DFT results

GGA-PBE predicts that the zincblende AlN (110) surface (9.3 Å slab) has an average nearest-neighbor distance of 1.861 angstrom, a distance between the top and bottom atomic planes of the slab of 7.786 angstrom and a shortest interatomic distance d_min of 1.800 angstrom.

GGA-PBEsol gives the (110) surface of KBiS2 (space group P4/mmm) (17.8 Å film) an average nearest-neighbor distance of 2.738 angstrom, a distance between the top and bottom atomic planes of the slab of 17.94 angstrom and a shortest interatomic distance d_min of 2.548 angstrom.

GGA-PBE predicts that the Ti3CoPd2Ge3 (110) surface (space group Amm2) (3.5 Å slab) has an average nearest-neighbor distance of 2.422 angstrom, a distance between the top and bottom atomic planes of the slab of 2.928 angstrom and a shortest interatomic distance d_min of 2.206 angstrom.

GGA-PBEsol predicts that the NbAs2 (100) surface (space group C2/m) (12.2 Å slab) has an average nearest-neighbor distance of 2.610 angstrom, a distance between the top and bottom atomic planes of the slab of 10.47 angstrom and a shortest interatomic distance d_min of 2.534 angstrom.

GGA-PBEsol predicts that the Zn4SSe3 (11-20) surface (space group R3m) (7.9 Å slab) has an average nearest-neighbor distance of 2.346 angstrom, a distance between the top and bottom atomic planes of the slab of 6.393 angstrom and a shortest interatomic distance d_min of 2.253 angstrom.

GGA-PBEsol gives the (11-20) surface of VMoN2 (space group P-6m2) (8.5 Å film) an average nearest-neighbor distance of 2.002 angstrom, a distance between the top and bottom atomic planes of the slab of 7.086 angstrom and a shortest interatomic distance d_min of 1.893 angstrom.

r2SCAN+D3(BJ) gives a sheet of HfSn3S8 (space group P-3m1) (3 layers) an average nearest-neighbor distance of 2.562 angstrom, a distance between the outermost atomic planes of 14.75 angstrom and an average interlayer spacing of 5.913 angstrom.

r²SCAN predicts that the Ga2AlPAs2 (010) surface (space group Cm) (4.0 Å slab) has an average nearest-neighbor distance of 2.330 angstrom, a distance between the top and bottom atomic planes of the slab of 2.545 angstrom and a shortest interatomic distance d_min of 2.280 angstrom.

GGA-PBE predicts that the Sn2CSi (11-20) surface (space group P3m1) (7.8 Å slab) has an average nearest-neighbor distance of 2.269 angstrom, a distance between the top and bottom atomic planes of the slab of 7.251 angstrom and a shortest interatomic distance d_min of 2.102 angstrom.

GGA-PBEsol predicts that the Li2TiO3 (010) surface (space group C2/c) (4.3 Å slab) has an average nearest-neighbor distance of 1.903 angstrom, a distance between the top and bottom atomic planes of the slab of 3.667 angstrom and a shortest interatomic distance d_min of 1.765 angstrom.

r²SCAN gives the HfTiMo2Si4 (100) surface (space group C2/m) (6.3 Å slab) an average nearest-neighbor distance of 2.442 angstrom, a distance between the top and bottom atomic planes of the slab of 4.763 angstrom and a shortest interatomic distance d_min of 2.341 angstrom.

GGA-PBE gives the (110) surface of B2 KCl (space group Pm-3m) (16.3 Å film) an average nearest-neighbor distance of 3.294 angstrom, a distance between the top and bottom atomic planes of the slab of 13.57 angstrom and a shortest interatomic distance d_min of 3.258 angstrom.

PBE+D3(BJ) predicts that an ultrathin sheet of ZrSeTe (space group P3m1) (4-layer slab) has an average nearest-neighbor distance of 2.752 angstrom, a distance between the outermost atomic planes of 22.48 angstrom and an average interlayer spacing of 6.352 angstrom.

GGA-PBEsol gives the CaGe2 (10-10) surface (space group P6_3mc) (13.8 Å slab) an average nearest-neighbor distance of 2.653 angstrom, a distance between the top and bottom atomic planes of the slab of 13.31 angstrom and a shortest interatomic distance d_min of 2.460 angstrom.

GGA-PBEsol gives the LuNi2B2C (100) surface (space group I4/mmm) (5.1 Å slab) an average nearest-neighbor distance of 1.815 angstrom, a distance between the top and bottom atomic planes of the slab of 3.608 angstrom and a shortest interatomic distance d_min of 1.449 angstrom.

GGA-PBE gives the LaIrGe3 (100) surface (space group I4mm) (11.2 Å slab) an average nearest-neighbor distance of 2.599 angstrom, a distance between the top and bottom atomic planes of the slab of 9.213 angstrom and a shortest interatomic distance d_min of 2.392 angstrom.